Computed values

Ba2LaRuS6 (Fm-3m) by SevenNet-l3i5 (machine-learned potential) (remark: not the ground state) => ΔH$_f$ -1.28 eV atom⁻¹
GaIrRuV (F$\bar{4}$3m) by MACE-MPA-0 (machine-learned potential) => average volume per atom 13.7 A^3/atom
AlGaIr$_4$Fe$_2$ (P4/mmm), neutral Ir-on-Al antisite, 32-atom simulation cell by PBEsol => density of states N(E) averaged over approximately E$_F$ ± 0.4 eV 0.696 states/eV per atom, spin polarisation in the vicinity of the Fermi level -40.77 %, total spin magnetic moment of the cell 33.55 Bohr magnetons, highest spin magnetic moment among all atomic sites 3.174 Bohr magnetons
In4GaAlN6 (P3), neutral N interstitial, 36-atom cell, from the pure elements by r2SCAN+D3(BJ) (remark: doubtful: it includes the strain energy of another functional's geometry) => formation enthalpy 3.13 eV
MgPb3S3Se (Cm) by TASK => calculated bandgap energy 1.85 eV
GaZn$_2$NO$_2$ (Cmc2$_1$), Pb-for-Ga substitution, 1-in-6 replacement by r2SCAN+rVV10 => energy of substitution 3.94 eV
Pd$_4$La$_2$As$_3$P (P$\bar{4}$m2), neutral missing Pd atom (site 2 of 3), 40-atom simulation cell by OFR2 => density of states N(E) averaged over approximately E$_F$ ± 0.4 eV 0.399 states/eV per atom
AlNi$_2$Hf$_2$Sb (I$\bar{4}$2d) by HSE06 => G$_{VRH}$ 87.95 GPa, Hill Young's modulus E$_H$ 217.9 GPa, C11 266.8 GPa, C12 77.95 GPa, C13 75.75 GPa, C33 259.5 GPa
Rh2Ge, (100) film, about 11 Å thick, with Ir for the outermost Rh by WC => density of states N(E) averaged over approximately E$_F$ ± 0.2 eV 0.896 states/eV per atom
cesium nonachlorodibismuthate (Cs$_3$Bi$_2$Cl$_9$) (P321), Sb-for-Bi substitution, 1-in-4 replacement by PBEsol+D3(BJ) (remark: doubtful: it includes the strain energy of another functional's geometry) => energy of substitution 0.39 eV
Cu$_2$YLaSi$_2$ (P$\bar{3}$m1), (11$\bar{2}$0) surface, 6.2-Å-thick slab by AM05 (remark: doubtful: the cells may differ in a second way, such as a distortion that only some of them made, so their differences needn't come from the stated change) => density of states N(E) averaged over approximately E$_F$ ± 0.2 eV 0.840 states/eV per atom
orthorhombic iron disilicide, Tl-for-Si substitution (site 1 of 2), 1-in-16 replacement by HSE06 => calculated largest eigenvalue gap in the neighborhood of the Fermi level 0.991 eV, calculated E$_{gap}$ (HOMO-LUMO) 0.000 eV; vs measured: undoped FeSi2 (orthorhombic β, Cmce): band gap 0.85 eV (298 K, direct)
FePt4Pd4 (I4/mmm) by PBEsol+DMFT => highest long-lived on-site d-electron moment in the paramagnetic (PM) phase 2.966 Bohr magnetons, max. d-shell μ$_{inst}$ 3.096 Bohr magnetons
Ca$_2$RbCl$_5$ (Immm), (1 0 0) surface, 8.4-Å-thick slab by HSE06 => CBM depth below vacuum 1.72 eV
AgPdSc (I4mm), (1 1 0) surface, 9.7-Å-thick slab by PET-OMat-S (machine-learned potential) => surface energy 1.03 J/m2
Al$_3$PtY$_3$Ge$_2$ (P$\bar{6}$2m), (10$\bar{1}$0) surface, 6.0-Å-thick slab by MACE-MPA-0 (machine-learned potential) => surface energy 1.15 J/m2